Compound	Space group	Method	Distance to the next valence band [eV]
cubic Ra2CaWO6	Fm-3m	r²SCAN	0.00